According to DFT (PBEsol), V substituting for Hf in C15 HfZn2 (space group Fd-3m) (1 in 8) (remark: doubtful) has a density of states within about 0.4 eV of the Fermi energy of 0.746 states/eV per atom, a spin polarisation of the electronic states near the Fermi level of -12.31 %, a M$_{tot}$ per cell of 3.939 μB and a maximum spin magnetic moment on a single atom of 2.259 μB.

According to DFT (PBE), L12-ordered NiPt$_{3}$ has a density of states within about 0.4 eV of the Fermi energy of 1.437 states/eV per atom, a spin polarisation of the electronic states near the Fermi level of -27.35 % and a maximum spin magnetic moment on a single atom of 0.627 μB.

According to DFT (r2SCAN), Ta substituting for Nb in TiNbAlC (space group P-3m1) (1 in 8) has a density of states within about 0.4 eV of the Fermi energy of 0.320 states/eV per atom.

According to DFT (PBE), antifluorite Rh$_{2}$P has a density of states within about 0.4 eV of the Fermi energy of 0.331 states/eV per atom.

According to DFT (PBEsol), the Na$_{Pb}^{×}$ defect in tetragonal Li$_{4}$Na$_{2}$HgPb (space group P4/mmm, tetragonal) (simulation box of 32 atoms) has a density of states within about 0.4 eV of the Fermi energy of 0.388 states/eV per atom.

At the DFT (PBE) level, the V$_{Y}^{×}$ defect in cubic LuYCo$_{4}$ (space group F-43m, cubic) (simulation box of 24 atoms) shows a density of states within about 0.4 eV of the Fermi energy of 1.232 states/eV per atom, a spin polarisation of the electronic states near the Fermi level of -58.34 %, a M$_{tot}$ per cell of 17.16 μB and a maximum spin magnetic moment on a single atom of 1.486 μB.

According to DFT-LDA, Mo substituting for V in VTaC2 (space group R-3m) (25% Mo) has a density of states within about 0.4 eV of the Fermi energy of 0.429 states/eV per atom.

According to DFT (PBE), trigonal Ge$_{4}$Si$_{3}$C (space group P3m1, trigonal) has a density of states within about 0.4 eV of the Fermi energy of 0.100 states/eV per atom.

At the DFT (PBE) level, the Al$_{Sn}$ defect (12-fold site) in cubic La$_{3}$Co$_{4}$Sn$_{13}$ (space group Pm-3n, cubic) (1-in-26 replacement) shows a density of states within about 0.4 eV of the Fermi energy of 0.413 states/eV per atom.

At the DFT (r2SCAN) level, the V$_{N}^{×}$ defect in TiN (simulation box of 32 atoms) shows a density of states within about 0.4 eV of the Fermi energy of 0.421 states/eV per atom.

At the DFT (PBEsol) level, the V$_{Al}^{×}$ defect (5-fold site) in tetragonal SrAl$_{4}$ (space group I4/mmm, tetragonal) (simulation box of 25 atoms) shows a density of states within about 0.4 eV of the Fermi energy of 0.321 states/eV per atom.

According to rVV10, monoclinic VCrP$_{2}$Se$_{8}$ (space group C2, monoclinic) has a density of states within about 0.4 eV of the Fermi energy of 0.360 states/eV per atom, a spin polarisation of the electronic states near the Fermi level of 66.05 % and a maximum spin magnetic moment on a single atom of 2.698 μB.

According to LAK, the Sb$_{Sn}$ defect in cubic IrSn$_{2}$ (space group Fm-3m, cubic) (x_Sb = 25%) has a density of states within about 0.4 eV of the Fermi energy of 0.249 states/eV per atom.

According to DFT (r2SCAN), hexagonal YRu$_{3}$B$_{2}$ (space group P6/mmm, hexagonal) has a density of states within about 0.4 eV of the Fermi energy of 0.645 states/eV per atom.

At the optB88-vdW level, HfNbC2 (space group Pmmn) shows a density of states within about 0.4 eV of the Fermi energy of 0.292 states/eV per atom.

At the DFT (PBEsol) level, Ge substituting for Si in ZrCuSiAs (space group P4/nmm) (under +2% of biaxial strain in the (001) plane (on the ordered crystal's own axes), 12.5% Ge) shows a density of states within about 0.4 eV of the Fermi energy of 0.193 states/eV per atom.

According to SCAN, tetragonal Hf$_{2}$GaSb$_{3}$ (space group P-4m2, tetragonal) has a density of states within about 0.4 eV of the Fermi energy of 0.368 states/eV per atom.

According to optB88-vdW, orthorhombic NbMo$_{2}$WSe$_{8}$ (space group Pmm2, orthorhombic) has a density of states within about 0.4 eV of the Fermi energy of 0.334 states/eV per atom.

According to revPBE+D3(BJ), triclinic CuC$_{2}$N$_{2}$S$_{2}$ (space group P-1, triclinic) has a density of states within about 0.4 eV of the Fermi energy of 0.264 states/eV per atom.

According to DFT (r2SCAN), the Ta$_{Nb}$ defect in rhombohedral HfNbCN (space group R3m, rhombohedral) (1-in-7 replacement) has a density of states within about 0.4 eV of the Fermi energy of 0.296 states/eV per atom.

At the DFT-LDA level, Zn substituting for Al (4-fold site) in Ni2Al5 (space group I4/mmm) (20% Zn) shows a density of states within about 0.4 eV of the Fermi energy of 0.376 states/eV per atom.

At the DFT (PBEsol) level, the V$_{Sn}^{×}$ defect in NiAs-type PtSn (space group P6$_{3}$/mmc, hexagonal) (simulation box of 32 atoms) shows a density of states within about 0.4 eV of the Fermi energy of 0.384 states/eV per atom.

According to DFT (PBE), the Pd$_{Pt}$ defect in Pt (1-in-27 replacement) has a density of states within about 0.4 eV of the Fermi energy of 1.549 states/eV per atom.

At the DFT-LDA level, the V$_{Al}^{×}$ defect (site 2 of 3) in orthorhombic NbWAl$_{6}$ (space group Cmmm, orthorhombic) (simulation box of 32 atoms) shows a density of states within about 0.4 eV of the Fermi energy of 0.185 states/eV per atom.

At the DFT (PBEsol) level, O substituting for N in ZrMoN2 (space group P-6m2) (1 in 18) shows a density of states within about 0.4 eV of the Fermi energy of 0.529 states/eV per atom.

According to DFT (r2SCAN), cubic MoO$_{2}$ (space group Fd-3m, cubic) has a density of states within about 0.4 eV of the Fermi energy of 0.657 states/eV per atom.

According to DFT (r2SCAN), cubic YCu (space group Pm-3m, cubic) has a density of states within about 0.4 eV of the Fermi energy of 0.620 states/eV per atom.

At the DFT (r2SCAN) level, the B$_{C}$ defect (next to 3 Mo and 3 Zr) in rhombohedral Zr$_{3}$MoC$_{4}$ (space group R-3m, rhombohedral) (x_B = 25%) shows a density of states within about 0.4 eV of the Fermi energy of 0.245 states/eV per atom.

According to DFT-LDA, the Zn$_{Co}$ defect in tetragonal CoPtSi$_{4}$ (space group P4/mmm, tetragonal) (1-in-4 replacement) has a density of states within about 0.4 eV of the Fermi energy of 0.261 states/eV per atom.

At the DFT-LDA level, the B$_{N}$ defect in orthorhombic Zr$_{2}$CN (space group Pmmm, orthorhombic) (in-plane biaxial strain of +3%, (100) orientation (pseudocubic {110}), 1-in-8 substitution) shows a density of states within about 0.4 eV of the Fermi energy of 0.232 states/eV per atom.

At the revTPSS level, TaNbVN3 (space group P3m1) shows a density of states within about 0.4 eV of the Fermi energy of 0.133 states/eV per atom.

At the DFT (PBE) level, the Si$_{Ge}$ defect (site 1 of 2) in R8 Ge (1-in-32 replacement) shows a density of states within about 0.4 eV of the Fermi energy of 0.157 states/eV per atom.